Computed values

tetragonal Cr5W2 (I4/mmm); PET-OMat-S (machine-learned potential); energy of formation: 0.09 eV/atom
LiLuRhSb (F-43m); PBEsol; energy of formation: -0.84 eV/atom
triclinic Cd2HgZnS4 (P1); LAK (remark: doubtful: it includes the strain energy of another functional's geometry); energy of formation: -0.74 eV/atom
triclinic C16H48Ge4Tl2P2 (P-1); SOGGA (remark: doubtful: it includes the strain energy of another functional's geometry); energy of formation: -0.11 eV/atom
Hg3Bi2S2Cl8 (C2/m); SevenNet-l3i5+D3(BJ) (machine-learned potential); energy of formation: -0.85 eV/atom
tetragonal BaAgSn6 (P4/mmm); PET-OMAD-S (machine-learned potential); energy of formation: -0.22 eV/atom
tetragonal MnCo3 (P4/mmm); LDA (remark: doubtful: it includes the strain energy of another functional's geometry); energy of formation: 0.18 eV/atom
cubic ScAu4Sn (F-43m); SevenNet-0 (machine-learned potential); energy of formation: -0.33 eV/atom
tetragonal Tl2AsBi (I-42d); r²SCAN; energy of formation: 0.12 eV/atom
cubic V2WFe (Fm-3m); MACE-MPA-0 (machine-learned potential); energy of formation: -0.06 eV/atom
triclinic CdCuGe2P3As (P1); PBEsol; energy of formation: -0.03 eV/atom
hexagonal W2TiSe6 (P-6m2); rVV10; energy of formation: -0.60 eV/atom